Simulation summary

formula & space group & theory & result \\
\hline
CsYCoBr$_6$ & C2 & r2SCAN+U+rVV10 shifted to the HSE06 gap & long-wavelength refractive index 1.75; electronic contribution to the dielectric constant 3.06; index of refraction at 589 nm 1.79; zero-frequency electronic birefringence Δn(0) 0.017; Δn at 589 nm 0.022; Abbe's number 29 \\
Ca2Cu2Sn3 & C2/m & r2SCAN meta-GGA & bare conduction-electron plasma energy E$_p$ 4.83 eV; lowest of the three principal unscreened plasma energies 4.13 eV; lowest plasmon frequency 12.66 eV; plasmonic quality factor −ε$_1$/ε$_2$ at 633 nm 0.46; solar absorptance α$_s$ (opaque) 37 %; T$_{vis}$ of a 10 nm film 28 % \\
KPb$_2$Br$_5$ & I4/mcm & r2SCAN+rVV10 shifted to the HSE06 gap & optical absorption edge at 1 μm⁻¹ (direct transitions only) 4.06 eV; computed offset of the absorption onset above the band gap 0.28 eV; optical absorption edge at 10 μm⁻¹ (direct transitions only) 4.24 eV; absorption coefficient at 589 nm from direct transitions 0.00 per μm; ideal solar cell efficiency for a 0.5 μm thick absorber with direct absorption only 0.0 % \\
Ti5S8 & C2/m & HSE06 hybrid DFT & electron effective mass m* 0.98 mₑ \\
Sr$_2$ZnTaO$_6$ & C2/m & r2SCAN meta-GGA & unsigned quadrupole coupling constant (QCC) of Zn 0.778 MHz; highest zero-field quadrupole resonance frequency of the Zn nuclei 0.221 MHz; EFG tensor eigenvalue V$_{zz}$ for Ta 2.29 ×10²¹ V/m²; EFG asymmetry parameter η at the Ta site 0.86; unsigned quadrupole coupling constant (QCC) of Ta 176 MHz; highest zero-field quadrupole resonance frequency of the Ta nuclei 34.7 MHz \\
GaPuO$_3$ & Pnma & r2SCAN+U & energy above the ground-state hull 38 meV atom⁻¹; density ρ 10.41 g/cm3 \\
HgBe$_2$Br$_6$ & C2/c & r2SCAN+rVV10 & n(Hg 5d) per atom summed over filled states 10; mercury 5d band centre (filled states only, valence band top at zero) -5.58 eV; n(Br 4p) per atom summed over filled states 5.3; bromine 4p band centre (filled states only, valence band top at zero) -1.66 eV \\
Rb$_2$TaCl$_4$F$_2$ & C2/m & r2SCAN+rVV10 & electron effective mass m$_e$* along the b direction 7.7 mₑ; electron effective mass along a 10 mₑ \\
Nb$_4$AuSiC$_2$ & P-6m2 & r2SCAN meta-GGA & resistivity–mean free path product along the worst axis 26.1 ×10⁻¹⁶ Ω m² \\
SrMgIn & P4/nmm & r2SCAN meta-GGA & volume-normalised absorption cross-section of a small spherical particle in water over 400–700 nm 22 μm²/μm³; volume-normalised absorption cross-section of a small spherical particle in water over 700–1350 nm 6.3 μm²/μm³ \\
Ti$_6$Fe$_5$Ge & Immm & r2SCAN meta-GGA & ⟨q$_{Bader}$⟩(Ti) 1.20 e; ⟨q$_{Bader}$⟩(Fe) -1.16 e; ⟨q$_{Bader}$⟩(Ge) -1.43 e \\
C$_{20}$H$_{24}$CoN$_{14}$O$_4$ & P-1 & HSE06 hybrid DFT & computed min. direct gap 4.41 eV \\